DFT results

[TASK] CuAu-ordered Al0.5Ga0.5As [#115]: hole effective mass (harmonic mean over directions) = 0.219 m₀
[r2SCAN meta-GGA] rhombohedral ordered Sc0.5In0.5N [#166]: average volume per atom = 12.0 Å3/atom
[r2SCAN meta-GGA] KLaSn2Se6 [P4/mmm] (remark: doubtful): density of states within about 0.2 eV of the Fermi energy = 0.250 states/eV per atom
[DFT (PBEsol)] NaTl-type LiZn [#227]: elastic constant C44 = 52.37 GPa, melting temperature Tm = 717.4 K, Poisson's ratio νH in the Hill approximation = 0.242, vL (polycrystal) = 4.542 km s⁻¹, shear sound speed (polycrystalline) = 2.650 km s⁻¹, Debye temperature derived from elastic moduli = 363.9 K
[DFT (PBE)] monoclinic Y2GeSnO7 [#8], -2.25% (010) biaxial strain: strain energy per atom = 7.625 meV/atom, direction-averaged in-plane stress σip (positive for tension) = -3.514 GPa
[DFT (PBE)] Sn2GeTe3 [P-3m1], +0.8% uniaxial strain along [1-100]: mean transverse strain ε_trans = -0.214 %
[r2SCAN+rVV10] rhombohedral AgFeHf2O6 [#146]: magnetic moment = 0.50 μB/atom
[PBE+D3(BJ)] Ga3AsSb2 [Imm2]: average volume per atom = 27.2 Å3/atom